Simulation summary

amorphous SiO2 with 4.1 Si-CH3 per nm², reaction HfCl4 → HfCl3* + Cl* (opening one of the surface's Si-O bonds), 1.45 nm² cell
functional: r2SCAN+rVV10
remark: an unconfirmed saddle; one patch of a glass that a learned potential made; the slab may have a lower form
transition-state Bader charge of the reacting Si atom: 3.14 e
transition-state Bader charge of the reacting O atom: -1.54 e
transition-state Bader charge of the reacting Hf atom: 2.48 e
transition-state Bader charge of the reacting Cl atom: -0.70 e

InGaZnO4 (amorphous, quench rate = 270 K/ps), Ga atom (neighbours O at 1.86, 1.90, 1.95 and 1.99 Å; H at 1.72 Å; nearest metal Ga at 3.00 Å; 1.72 Å from the defect) at an O vacancy holding two H (charge +2; as one H on metal and a hydroxyl; the missing O was bonded to 2 In and 2 Ga; nearest metals Ga at 1.8 Å, In at 2.0 Å, Ga at 2.4 Å, In at 2.6 Å and In at 3.7 Å)
functional: r2SCAN ΔSCF
remark: not checked against measurements; a learned potential made the glass; without the cell's charged background, about 0.2 eV higher per unit of positive charge
Ga 2p core-level shift (CLS) from the mean Ga binding energy in the pristine film: 0.38 eV

sapphire (Al2O3), Mn(Al) defect, charge state -1, 5 unpaired electrons, free-carrier scattering neglected, defect concentration 1 × 10²⁰ cm⁻³
functional: HSE06 (partly with r2SCAN force constants) + T-matrix and Boltzmann transport
remark: the same calculation in r2SCAN missed its lab check on dopants that give free carriers; the defect's scattering is probably a little low; leaves out scattering by the defect's spin or reorientation
mean defect scattering rate of 2 THz phonons: 0.32 ns⁻¹
mean defect scattering rate of 3 THz phonons: 2.2 ns⁻¹
mean defect scattering rate of 4 THz phonons: 15 ns⁻¹
mean defect scattering rate of 6 THz phonons: 160 ns⁻¹
mean defect scattering rate of 8 THz phonons: 98 ns⁻¹
mean defect scattering rate of 12 THz phonons: 120 ns⁻¹

amorphous In-Zn oxide (In:Zn = 5:1), O atom (neighbours In at 2.10 Å (which has 5 O), In at 2.13 Å (5 O), In at 2.14 Å (5 O), Zn at 2.41 Å (5 O); 2.88 Å from the defect) at an O vacancy holding one H (charge +1; as H on metal; the missing O was bonded to 4 In; nearest metals In at 2.0 Å, In at 2.2 Å, In at 2.8 Å, In at 3.0 Å and In at 3.6 Å)
functional: HSE06 on r2SCAN geometries
remark: such values missed their lab check; a learned potential made the glass
¹⁷O NMR quadrupolar coupling parameter C_Q: 5.69 MHz
asymmetry ηQ of the quadrupole coupling tensor: 0.54

gas-phase dissociative ionization e⁻ + OiPr → Me2CO + H⁺ + 2 e⁻, parent molecule: isopropoxyl radical
functional: r2SCAN-D4//ωB97X-D3(BJ)
remark: not checked against measurements
minimum energy thermochemically required for the reaction at 0 K: 14.19 eV

gas-phase reaction [Sc(nPr)3]2 → 2 Sc(nPr)3
functional: a collision-limit estimate on r2SCAN-D4//PBE0-D3(BJ)
remark: not checked against measurements
upper bound on log10(k∞/s⁻¹) at 200 °C: -1.0
upper bound on log10(k∞/s⁻¹) at 300 °C: 2.5
upper bound on log10(k∞/s⁻¹) at 400 °C: 5.0

bare copper(111), inhibitor layer of (dimethylamino)dimethyl(octyl)silane (bound by SiMe2(nOct)(NMe2) → SiC12H28N* + ½ H2), 0.7 molecules per nm² in a 1.48 nm² surface cell
functional: r2SCAN+rVV10
mean C–Cu bond distance between adsorbate and surface: 2.02 Å
mean N–Cu bond distance between adsorbate and surface: 2.20 Å
average Bader charge on each molecule's largest adsorbed fragment: -0.38 e
change in the cell's dipole moment from the uninhibited surface (positive if its positive end points outward): 0.89 e Å

N on O's site in amorphous Ga-Zn oxide (Ga:Zn = 2:1), at an O site originally bonded to Ga at 1.89 Å, Ga at 1.93 Å, Ga at 1.96 Å
functional: DD-PBE0
remark: a learned potential made the glass; not checked against measurements, and a related check on crystals missed; a single hole may be bound too weakly; one site in one model; includes a lasting rearrangement of the glass
effective U of the defect: -0.32 eV

gaseous CF3SF5, name: trifluoromethylsulfur pentafluoride
functional: binary-encounter-Bethe (BEB) theory on Hartree-Fock orbitals with an ωB97M-V threshold
remark: not checked against measurements; its ionization threshold is unsure
total electron ionization cross section at 200 eV: 10.1 Å²
total electron ionization cross section at 500 eV: 6.95 Å²
total electron ionization cross section at 1000 eV: 4.50 Å²

amorphous In-Ga-Zn oxide (In:Ga:Zn = 4:1:1), O atom (bonded to 4 In; 1.79 Å from the defect) at an O vacancy (charge +2; the missing O was bonded to 2 In and 2 Zn; nearest metals In at 2.0 Å, Zn at 2.4 Å, In at 2.7 Å, Zn at 2.8 Å and In at 3.4 Å)
functional: HSE06 on r2SCAN geometries
remark: such values missed their lab check; a learned potential made the glass; includes a lasting rearrangement of the glass
¹⁷O NMR quadrupolar coupling parameter C_Q: 4.06 MHz

wet-etch step in which aqueous OH⁻ and N(CH3)4⁺ together break the Si-Ge bond of the SiGe model SiH2(GeH3)-GeH3, extra explicit H2O: 3, etchant: 1 mol/L, preassociated, mechanism: associative
functional: LC-ωPBE-D3(BJ)/SMD//B3LYP-D4
remark: this method missed its lab check
Gibbs free energy of association of the separated reactants into the reactant complex at 25 °C: 22.2 kJ mol⁻¹
ΔG of the first intermediate (adduct) vs. separated reactants at 25 °C: 32.5 kJ mol⁻¹
Gibbs free energy of the second intermediate (bond cleaved, new group on the central atom) relative to the separated reactants at 25 °C: 32.4 kJ mol⁻¹
G(TS3, H transfer) − G(isolated reactants) at 25 °C: 31.6 kJ mol⁻¹
Gibbs free energy of the product complex relative to the separated reactants at 25 °C: -50.1 kJ mol⁻¹

H2O2 + GeH(OH)(GeH3)2 reaction yielding H2O + GeH(OH)(GeH3)(OGeH3) in water, in pure water, 1 M undissociated molecules, continuum solvation only
functional: r2SCAN-D4/SMD//B3LYP-D4
remark: checked against only a few measurements
G(products) − G(reactants) at 25 °C: -360.7 kJ mol⁻¹